Compound; Functional; Remark; Activation energy for migration of the Ga–vacancy pair on Cu sites [eV]
Ga diffusion in the fcc Cu matrix, away from grain boundaries; RPBE; the same calculation in r2SCAN missed its lab check; 0.71